{"compound": "(112̄0)-oriented hexagonal Hf₄GeC₂P surface", "space_group": "P6̄m2, No. 187", "system": "5.0 Å film", "method": "r2SCAN meta-GGA", "surface energy γ [J/m2]": 2.40}
{"compound": "MgHf2C", "space_group": "R-3m", "system": "N substituting for C, 1 in 13", "method": "MVS", "near-Fermi-level density of states (DOS, window half-width ≈ 0.4 eV) [states/eV per atom]": 0.377}
{"compound": "stannite Ag₂CdGeSe₄", "space_group": "I4̄2m, No. 121", "system": "substitutional mercury impurity at the silver site, 1 in 8", "method": "HSE06 hybrid DFT", "calculated largest spacing between adjacent energy levels near the Fermi level [eV]": 0.585, "calculated ε(lowest unoccupied) − ε(highest occupied) [eV]": 0.000}
{"compound": "FeCl3", "space_group": "P1", "system": "Te substituting for Cl (site 3 of 6), 1 in 24", "method": "optB86b-vdW+U", "total spin magnetic moment of the cell [μB]": 1, "max. atomic spin moment ms [μB]": 3.983}
{"compound": "rhombohedral Pt₃Cu₄", "space_group": "R3, No. 146", "system": "substitutional zinc impurity at the platinum site, 16.7% Zn", "method": "DFT (PBEsol)", "near-Fermi-level density of states (DOS, window half-width ≈ 0.4 eV) [states/eV per atom]": 0.445}
{"compound": "(110)-oriented tetragonal Co₂Pt₂NiAl surface", "space_group": "P4mm, No. 99", "system": "5.7 Å film", "method": "HSE03", "near-Fermi-level density of states (DOS, window half-width ≈ 0.2 eV) [states/eV per atom]": 0.353, "spin polarization P close to the Fermi level [%]": -8.14, "max. atomic spin moment ms [μB]": 2.590}
{"compound": "trigonal Sc₃UCo₆Ge₂", "space_group": "P3m1, No. 156", "method": "SevenNet-0 (machine-learned potential)", "volume [Å3/atom]": 14.4}
{"compound": "cubic Ag₃ZnIn₈", "space_group": "Pm3̄m, No. 221", "method": "DFT-LDA", "remark": "doubtful: it includes the strain energy of another functional's geometry", "formation energy from the elements [eV atom⁻¹]": -0.02}
{"compound": "AgCu7", "space_group": "P4/mmm", "method": "EAM (force field)", "bulk elastic modulus [GPa]": 142}
{"compound": "trigonal Hf₄CN₃", "space_group": "P3̄m1, No. 164", "method": "r2SCAN+SOC", "remark": "doubtful: it includes the strain energy of another functional's geometry", "formation energy from the elements [eV atom⁻¹]": -1.63}
{"compound": "monoclinic RbTlIn₂I₂Cl₂", "space_group": "P2/m, No. 10", "method": "optB88-vdW", "remark": "doubtful: the cell and its end members may not have kept one structure", "mixing energy relative to RbTlIn₂I₄ and RbTlIn₂Cl₄ in the P2/m structure [meV atom⁻¹]": 60.26}
{"compound": "(001)-oriented orthorhombic dinickel boride surface", "space_group": "Pnma, No. 62", "system": "9.3 Å film", "method": "optB86b-vdW", "remark": "doubtful: it includes the strain energy of another functional's geometry", "surface energy γ [J/m2]": 2.50}
{"compound": "BaCaZn", "space_group": "P4/mmm", "system": "(110) surface, 10.9 Å film", "method": "r2SCAN meta-GGA", "near-Fermi-level density of states (DOS, window half-width ≈ 0.2 eV) [states/eV per atom]": 1.007}
{"compound": "(010)-oriented orthorhombic MnFe₅Al₆ surface", "space_group": "Cmmm, No. 65", "system": "18.2 Å film", "method": "DFT (PBEsol)", "work function [eV]": 4.60}
{"compound": "(101̄0)-oriented hexagonal Nb₂PtGa₃ surface", "space_group": "P6₃/mmc, No. 194", "system": "4.5 Å film", "method": "r2SCAN meta-GGA", "work function [eV]": 4.19}
{"compound": "rhombohedral CsRb₂Au₃As₂", "space_group": "R3̄m, No. 166", "method": "OFR2", "formation energy from the elements [eV atom⁻¹]": -0.53}
{"compound": "cubic Na₃NbSe₄", "space_group": "I4̄3m, No. 217", "system": "neutral sodium vacancy defect, 32-atom cell", "method": "HSE06 hybrid DFT", "calculated largest spacing between adjacent energy levels near the Fermi level [eV]": 2.015}
{"compound": "MgCd4SeTe4", "space_group": "Cm", "method": "SCAN+rVV10", "calculated largest spacing between adjacent energy levels near the Fermi level [eV]": 1.157, "calculated ε(lowest unoccupied) − ε(highest occupied) [eV]": 1.157}
{"compound": "hexagonal FrCoF₃", "space_group": "P6₃/mmc, No. 194", "system": "substitutional copper impurity at the cobalt site, 1 in 6", "method": "DFT (PBEsol)", "near-Fermi-level density of states (DOS, window half-width ≈ 0.4 eV) [states/eV per atom]": 0.584, "spin polarization P close to the Fermi level [%]": -98.86, "total spin magnetic moment of the cell [μB]": 16}
{"compound": "tetragonal Rb₂Li₂STe", "space_group": "P4mm, No. 99", "method": "r2SCAN meta-GGA", "bulk elastic modulus [GPa]": 23}
{"compound": "(100)-oriented tetragonal MgIn₂Ga₂ surface", "space_group": "P4/mbm, No. 127", "system": "7.2 Å film", "method": "DFT (PBEsol)", "remark": "doubtful", "near-Fermi-level density of states (DOS, window half-width ≈ 0.2 eV) [states/eV per atom]": 0.399}
{"compound": "monoclinic CaCdI₄", "space_group": "C2/m, No. 12", "system": "2D sheet, 1 layer", "method": "r2SCAN+D3(BJ)", "conduction band minimum below the vacuum level [eV]": 3.95}
{"compound": "(100)-oriented tetragonal IrPt surface", "space_group": "P4/nmm, No. 129", "system": "6.8 Å film", "method": "SevenNet-0 (machine-learned potential)", "surface energy γ [J/m2]": 2.44}
{"compound": "rhombohedral ScRu₂CoGa₄", "space_group": "R3̄m, No. 166", "method": "r2SCAN meta-GGA", "near-Fermi-level density of states (DOS, window half-width ≈ 0.4 eV) [states/eV per atom]": 0.380}